At the DFT-PBEsol level, O substituting for C (site 1 of 3) in TiW3Al2C2 [P-3m1] (25% O) shows an average DOS within approximately ±0.4 eV of the Fermi level of 0.499 states/eV per atom.
At the DFT (LDA) level, tetragonal WSi₂ [I4/mmm] shows an average DOS within approximately ±0.4 eV of the Fermi level of 0.124 states/eV per atom.
At the TPSS level, a S_{W}⁰ center (site 1 of 3) in W₃NbS₄Se₄ [Pm] (24-atom supercell) shows an average DOS within approximately ±0.4 eV of the Fermi level of 0.384 states/eV per atom.
At the PBE+D3(BJ) level, BiSb₃Te₆ [Cm] (remark: doubtful: the average over energy may be far from the value at the Fermi level itself, and can even change the other way) shows an average DOS within approximately ±0.4 eV of the Fermi level of 0.177 states/eV per atom.
According to GFN1-xTB (tight binding), P substituting for S (site 4 of 4) in TaMo3S8 [P-6m2] (1 in 24) has an average DOS within approximately ±0.4 eV of the Fermi level of 0.365 states/eV per atom.
At the DFT-PBE level, BiSn₂Sr₄SbP₄ [Fmm2] shows an average DOS within approximately ±0.4 eV of the Fermi level of 0.311 states/eV per atom.
According to DFT-PBE, an Oᵢ⁰ center in C15 Pt₂Na (24-atom supercell) has an average DOS within approximately ±0.4 eV of the Fermi level of 0.471 states/eV per atom.
According to LAK, a Sn_{Bi} center in In₂GaP₂Bi [P3m1] (1 in every 4 substituted) has an average DOS within approximately ±0.4 eV of the Fermi level of 0.089 states/eV per atom.
At the TPSS level, Cr3Si [Pm-3n] shows an average DOS within approximately ±0.4 eV of the Fermi level of 0.676 states/eV per atom.
According to GFN1-xTB (tight binding), a Liᵢ⁰ center in SnSi₄C₃Ge₂ [Cm] (30-atom supercell) has an average DOS within approximately ±0.4 eV of the Fermi level of 0.156 states/eV per atom.
At the PW91 level, a neutral Ge vacancy (site 4 of 9) in Ge9Sn [R3m] (30-atom cell) shows an average DOS within approximately ±0.4 eV of the Fermi level of 0.236 states/eV per atom.
At the PBE+D3(BJ) level, the tantalum tungsten sulfide TaWS₄ [C2/m] shows an average DOS within approximately ±0.4 eV of the Fermi level of 0.403 states/eV per atom.
At the optB88-vdW level, a V_{C}⁰ center (next to 3 Nb and 3 Ti) in titanium niobium aluminum carbide TiNb₃Al₂C₂ [P3m1] (32-atom supercell) shows an average DOS within approximately ±0.4 eV of the Fermi level of 0.488 states/eV per atom.
According to DFT-PBEsol, a V_{Ca}⁰ center in calcium antimonide CaSb₂ [P2₁/m] (24-atom supercell) has an average DOS within approximately ±0.4 eV of the Fermi level of 0.300 states/eV per atom.
At the DFT (LDA) level, the barium palladium phosphide BaPd₂P₂ [P4/mmm] shows an average DOS within approximately ±0.4 eV of the Fermi level of 0.384 states/eV per atom.
According to r2SCAN+rVV10, a Cl_{S} center (site 1 of 3) in SnNbS₃Se [P3m1] (x_Cl = 16.7%) has an average DOS within approximately ±0.4 eV of the Fermi level of 0.354 states/eV per atom.